Computed values

When K2AgMgF6 [P4/mmm] is calculated with r2SCAN shifted to the HSE06 gap, the index of refraction at 589 nm for light polarized perpendicular to the c-axis is 4.53 and the refractive index at 589 nm for light polarized along c is 1.47.

When Sn<sub>2</sub>TiTlCl<sub>8</sub> [P-1, #2] is calculated with r2SCAN+U+rVV10, the volume magnetization μ<sub>0M</sub> is 0.037 T.

We ran DFT (r2SCAN) on CoCrHf [Amm2, #38] and found that its first-neighbor distance r(Cr–Cr) is 2.38 Å, its first-neighbor distance r(Co–Co) is 2.41 Å, its d<sub>NN</sub>(Cr–Co) is 2.50 Å, its d<sub>NN</sub>(Hf–Co) is 2.87 Å and its d<sub>NN</sub>(Hf–Cr) is 2.87 Å.

When Li2BeSiO4 [C2221] is calculated with DFT (r2SCAN), the principal EFG component V<sub>zz</sub> at the Be site is 0.075 ×10²¹ V/m², the electric field gradient asymmetry η at the beryllium nucleus is 0.59, the magnitude of the Be quadrupole coupling constant is 0.096 MHz, the highest NQR transition frequency for Be is 0.051 MHz, the principal EFG component V<sub>zz</sub> at the Si site is 0.78 ×10²¹ V/m² and the electric field gradient asymmetry η at the silicon nucleus is 0.55.

When SrIr2CuGa4 [R-3m] is calculated with DFT (r2SCAN), the ρλ product along the least favorable axis is 41.9 ×10⁻¹⁶ Ω m².

When IrRuMn<sub>6</sub> [P4/m, #83] is calculated with DFT (r2SCAN), the E<sub>f</sub> is -0.25 eV/atom.

We ran r2SCAN+rVV10 on Pb<sub>2</sub>AgCl<sub>5</sub> [C2/c, #15] and found that its m<sub>h</sub>* along c is 0.69 m₀ and its hole effective mass along b is 0.85 m₀.

We ran DFT (r2SCAN) on Y3MgRh4 [R-3m] and found that its width of the hyperbolic region is 0.00 eV and its average interband dielectric loss factor ε″ over the 800–2500 nm band is 36.

We ran DFT (r2SCAN) on Sr3Ni2Ir7 [R-3m] and found that its ρλ product along the least favorable axis is 19.9 ×10⁻¹⁶ Ω m².

We ran DFT (r2SCAN) on Pb<sub>2</sub>Mg<sub>2</sub>NaCs<sub>3</sub> [Pm, #6] and found that its hole mass along an axis tilted 19° from [10−1] is 0.87 m₀, its hole effective mass along b is 2.8 m₀ and its hole mass along an axis tilted 17° from [101] is 4.5 m₀.

When CsHIF [Cm, #8] is calculated with r2SCAN+rVV10, the conduction-band density-of-states effective mass is 0.37 m₀, the effective density of states in the conduction band at 300 K is 5.7e+18 cm^-3, the spacing of the two lowest CBs is 0.69 eV, the hole effective mass m<sub>p</sub>* is 3.0 m₀, the valence-band density-of-states effective mass is 3.2 m₀ and the 300 K effective density of valence-band states N<sub>V</sub> is 1.4e+20 cm^-3.

When AuRhLa<sub>2</sub> [R-3m, #166] is calculated with DFT (r2SCAN), the ratio of absorption cross-section to particle volume for a small sphere suspended in water at wavelengths of 400 to 700 nm is 18 μm²/μm³ and the ratio of absorption cross-section to particle volume for a small sphere suspended in water at wavelengths of 700 to 1350 nm is 4.9 μm²/μm³.